{"compound": "Ga₂SeS", "space_group": "P2₁/m, no. 11", "method": "MS-PBEl", "theoretical lowest direct bandgap [eV]": 1.616}